Q: What does LDA give for tetragonal YLuN₂ (space group P4/mmm)?
A: The mixing energy relative to YN and LuN in the Fm3̄m structure is 19.77 meV per atom.

Task: estimate the MS2 result for Y3LuN4 (space group Pm-3m) (remark: doubtful: it includes the strain energy of another functional's geometry).
Answer: mixing energy relative to YN and LuN in the Fm3̄m structure 16.42 meV per atom